r²SCAN predicts that SrRhAs (P213, cubic) has a ρ_calc of 6.34 g/cm3, an E_coh per atom of 4.37 eV/atom and an electronic density of states at the Fermi level N(E_F) of 0.23 per eV per atom.
r²SCAN+rVV10 gives Cs2NaTlF6 (Fm-3m, cubic) a ρ_calc of 5.70 g/cm3, a signed distance to the hull of all other phases (positive above) of -43 meV/atom and an E_coh per atom of 3.78 eV/atom.
r²SCAN+rVV10 predicts that PbF2 (Fm-3m, cubic) has a ρ_calc of 7.94 g/cm3, a signed distance to the hull of all other phases (positive above) of 13 meV/atom and an E_coh per atom of 4.18 eV/atom. As measured, PbF2 (Fm-3m) has a density of 7.77 g/cm³ (β, fluorite). As measured, PbF2 (phase not stated) has a cohesive energy of 3.51 eV per atom (heats of formation).
r²SCAN+U predicts that FeNbF6 (P-1) has a ρ_calc of 3.83 g/cm3 and a signed distance to the hull of all other phases (positive above) of 2 meV/atom.